DFT results

We ran GFN1-xTB (tight binding) on B₆P₅N [P6̄2m] (remark: doubtful: the cell and its end members may not have kept one structure) and found that its energy of mixing from BN and BP in the P63/mmc structure is 138.6 meV/atom. When B₃PN₂ [Cmcm] is calculated with PET-OMat-S (machine-learned potential) (remark: doubtful: it includes the strain energy of another functional's geometry), the energy of mixing from BN and BP in the P63/mmc structure is 282.4 meV/atom. When B₃P₂N [Cmcm] is calculated with LDA (remark: doubtful: it includes the strain energy of another functional's geometry), the energy of mixing from BN and BP in the P63/mmc structure is 132.3 meV/atom.